[r2SCAN molecular dynamics] initially bare amorphous InGaZnO4, then with 7.7 HF per nm² added, recoil ejection of H2O from the surface, single trajectory, recoil energy 1.765 eV, whole H2O group kicked along the outward surface normal, 1 O–Zn bond to the surface, group's O atom 0.65 Å below the topmost atom, 1.16 nm² cell, 0 K (remark: may be off, as the trajectory didn't conserve energy well; a learned potential made the glass): largest displacement in the slab (as the H2O comes clear) = 0.26 Å